According to r²SCAN+SOC, the strontium calcium silver germanide SrCa3Ag6Ge2 [R3m, no. 160] has an E_form of -0.3 eV/atom. According to HSE06, ZrCuSn [P-6m2] has a θ_D from the mean sound velocity of 362.4 K. According to rVV10, InSiTe3 [P-31m, no. 162] (under uniaxial strain of -2.4% in the [1-100] direction) has a volume per atom of 32 Å³/atom. At the CAM-B3LYP level, the lead bismuth indium sulfide Pb2BiInS5 [Cmc2_1, no. 36] shows a calculated bandgap of 5.0 eV.